Within rev-vdW-DF2, P4SeS5 (P1) (remark: doubtful: it relaxed to a cell whose proportions differ from the given one's by over 8%) is found to have an E_f of -0.21 eV atom⁻¹.
KNa2YBrCl5 (P1) was studied in DFT (LDA) (remark: doubtful: it includes the strain energy of another functional's geometry), where its mixing enthalpy with respect to R3 KNa2YCl6 and R3 KNa2YBr6 equals -1.251 meV atom⁻¹.
Within PBEsol+DMFT, MgY2CrB (No. 123) is found to have a maximum dynamically screened moment of a d shell in the paramagnetic state of 3.051 μB and a max. instantaneous d moment of 3.387 μB.
A sheet of Ti2STe3 (Pm) (1 layer) was studied in rMS-RPBEl (remark: doubtful), where its vacuum work function equals 4.78 eV.
VAl5 (No. 182) was studied in DFT (LDA), where its density of states N(E) averaged over approximately EF ± 0.4 eV equals 0.634 states/eV per atom, its spin polarization P close to the Fermi level equals -11.61 % and its largest local spin magnetic moment μ_spin equals 0.366 μB.
The (110) face of NiAu4Cu5 (No. 123) (thickness t = 8.2 Å) was studied in r2SCAN+rVV10, where its surface energy σ equals 1.74 J/m^2.
Within DD-r2SCANH, a silicon-for-carbon substitution (site 1 of 3) in Ag2CO3 (No. 174) (1/6 substitution) is found to have a calculated maximum gap around the Fermi energy of 2.524 eV and a calculated energy separation between the highest filled and lowest empty states of 2.524 eV. Experiment gives undoped Ag2CO3 (monoclinic, P21/m) a band gap of 2.5 eV.
Within r2SCAN+SOC, the (10-10) face of Hf5MoN6 (No. 189) (thickness t = 9.2 Å) is found to have a vacuum work function of 3.92 eV.